Simulation summary

alpha-aluminum(III) oxide in R-3c, rhombohedral, hydrogen interstitial paired with an aluminum vacancy, charge 0, spin 1, about C1 symmetry, nucleus: Al with 6 O at 1.83 to 1.96 Å, 1.87 Å from the atom with the most spin by DD-PBE0 on HSE06 geometries (remark: the ground state is unsure) => quadrupole coupling eQVzz/h of ²⁷Al -2.13 MHz, net spin on the atom (in its Voronoi cell) -0.007 electrons